Computed values

We ran PBE0@PBE on a (0001)-oriented surface of β-N4Si3 (7.3-Å-thick slab) and found that its computed band gap is 4.10 eV. In the lab, bulk N4Si3 (amorphous) shows a band gap of 5.0 eV (approximate value).
We ran GGA-PBEsol on a (100)-oriented surface of CMoV in I-4m2 (4.2-Å-thick slab) and found that its density of states within about 0.2 eV of the Fermi level is 0.989 states/eV per atom.
When Sc on the Ti site (Sc_Ti) in HfO4Ti in Pmc21 (site fraction 1/4) is calculated with PBE0, the computed widest gap near the Fermi level is 3.852 eV, the computed gap between filled and empty levels is 1.285 eV, the net spin moment of the cell is 1 μB and the largest spin moment on one atom is 0.457 μB. As measured, HfO4Ti (orthorhombic, Pbcn) has an optical gap of 3.42 eV (film, annealed, indirect allowed transition, XPS Hf:Ti 0.38:0.62, optical absorption).
We ran GGA-PBEsol on a (11-20)-oriented surface of AlAsInSb in R3m (6.6-Å-thick slab) and found that its computed band gap is 0.35 eV.